Compound	Symmetry	Method	Remark	Result
NiAg	R-3m	PBEsol	-	elastic constant C12 125.8 GPa; elastic constant C13 98.55 GPa; elastic constant C33 246.3 GPa; elastic constant C44 40.70 GPa; largest spin moment on one atom 0.569 μB; Poisson's ratio (Hill average) 0.352
FePdNi	I4mm	PBEsol	-	elastic constant C12 101.1 GPa; elastic constant C13 171.0 GPa; elastic constant C33 275.3 GPa; elastic constant C44 119.7 GPa; largest spin moment on one atom 2.825 μB; Poisson's ratio (Hill average) 0.316
MnIrCoGe	F-43m	LDA	-	elastic constant C12 224.9 GPa; elastic constant C44 108.8 GPa; largest spin moment on one atom 3.179 μB; Poisson's ratio (Hill average) 0.365; longitudinal speed of sound in a polycrystal 5.307 km/s; transverse speed of sound in a polycrystal 2.447 km/s
TiCo<sub>2</sub>Ni	P4/mmm	PBEsol	-	elastic constant C12 175.2 GPa; elastic constant C13 172.8 GPa; elastic constant C33 292.1 GPa; elastic constant C44 153.8 GPa; largest spin moment on one atom 0.904 μB; Poisson's ratio (Hill average) 0.286
MnSeF	P3m1	rVV10	-	elastic constant C12 56.36 GPa; elastic constant C13 18.81 GPa; elastic constant C33 33.98 GPa; elastic constant C44 4.78 GPa; largest spin moment on one atom 3.787 μB; Poisson's ratio (Hill average) 0.377
TiZrCrRu	P4mm	PBEsol	-	elastic constant C12 103.3 GPa; elastic constant C13 104.8 GPa; elastic constant C33 289.8 GPa; elastic constant C44 61.98 GPa; largest spin moment on one atom 1.355 μB; Poisson's ratio (Hill average) 0.308
TaCo<sub>2</sub>Ni	P4/mmm	PBEsol	-	elastic constant C12 174.4 GPa; elastic constant C13 203.4 GPa; elastic constant C33 381.8 GPa; elastic constant C44 177.8 GPa; largest spin moment on one atom 0.395 μB; Poisson's ratio (Hill average) 0.273
MnFePtGa	F-43m	PBEsol	-	elastic constant C12 198.7 GPa; elastic constant C44 122.3 GPa; largest spin moment on one atom 2.983 μB; Poisson's ratio (Hill average) 0.364
Co<sub>2</sub>AlSi	P4/mmm	PBEsol	-	elastic constant C12 103.0 GPa; elastic constant C13 164.1 GPa; elastic constant C33 324.1 GPa; elastic constant C44 141.5 GPa; largest spin moment on one atom 0.592 μB; Poisson's ratio (Hill average) 0.276
CoNi<sub>2</sub>Pd	R-3m	PBEsol	-	elastic constant C12 152.5 GPa; elastic constant C13 129.5 GPa; elastic constant C33 392.9 GPa; elastic constant C44 80.93 GPa; largest spin moment on one atom 1.810 μB; Poisson's ratio (Hill average) 0.307
NiCo<sub>2</sub>Pt	P4/mmm	PBEsol	-	elastic constant C12 202.1 GPa; elastic constant C13 180.1 GPa; elastic constant C33 355.9 GPa; elastic constant C44 159.8 GPa; largest spin moment on one atom 1.808 μB; Poisson's ratio (Hill average) 0.282
MnCu2Ga	P4/mmm	PBEsol	not the ground state	elastic constant C12 127.9 GPa; elastic constant C13 118.9 GPa; elastic constant C33 225.5 GPa; elastic constant C44 92.12 GPa; largest spin moment on one atom 2.542 μB; Poisson's ratio (Hill average) 0.303
Ti<sub>3</sub>Cu	Fm-3m	PBEsol	-	elastic constant C12 110.2 GPa; elastic constant C44 57.44 GPa; largest spin moment on one atom 0.540 μB; Poisson's ratio (Hill average) 0.397
FePtNi	I4mm	PBEsol	-	elastic constant C12 115.8 GPa; elastic constant C13 185.3 GPa; elastic constant C33 304.0 GPa; elastic constant C44 133.5 GPa; largest spin moment on one atom 2.800 μB; Poisson's ratio (Hill average) 0.308
AuMnS<sub>2</sub>	R-3m	PBEsol	-	elastic constant C12 50.54 GPa; elastic constant C13 91.39 GPa; elastic constant C33 362.1 GPa; elastic constant C44 28.24 GPa; largest spin moment on one atom 1.932 μB; Poisson's ratio (Hill average) 0.326
CrAu<sub>3</sub>	Pm-3m	PBEsol	-	elastic constant C12 147.4 GPa; elastic constant C44 39.51 GPa; largest spin moment on one atom 3.684 μB; Poisson's ratio (Hill average) 0.418; longitudinal speed of sound in a polycrystal 3.468 km/s; transverse speed of sound in a polycrystal 1.302 km/s